BaSrTi$_{2}$Te$_{6}$ (barium strontium titanium telluride) in P$\bar{6}$m2 by revPBE (remark: doubtful: it includes the strain energy of another functional's geometry) → ΔE$_{mix}$ vs. P63/mmc BaTiTe$_{3}$ and P63/mmc SrTiTe$_{3}$ 1.154 meV/atom